Simulation summary

formula  symmetry  system  method  substitutional energy [eV]
NiAs-type TiSe  P6₃/mmc, no. 194  In dopant on a Ti site (InTi), 1 of 18 replaced  r2SCAN  3.18